Computed values

With HSE06, we obtain for a substitutional As impurity at the O site (site 1 of 3) in V₂TiBaO₈ in C2/m (site fraction 1/32) a calculated max. energy gap near E_F of 1.510 eV, a calculated energy gap between occupied and unoccupied states of 1.169 eV, a net spin magnetisation per cell of 1 Bohr magnetons and a maximum site-projected spin moment of 0.694 Bohr magnetons.